Calculated properties

DFT (PBEsol) predicts that the band of the symmetric C-H stretch of CH3 bonded to Al (2 modes per cell) at the reacting site after the step O-SiMe3* + AlMe3 → O-AlMe2* + SiMe4 (earlier: SiMe3(NMe2) binds at O-H and loses NMe2 as HNMe2) on α-cristobalite SiO2(101) surface with 4.9 single silanol groups per nm² (1.6 nm² supercell) (remark: not checked against measurements; the product may have lower forms; rough, from few k-points) has an I_IR per cell (in-plane, x + y) of 46 km/mol.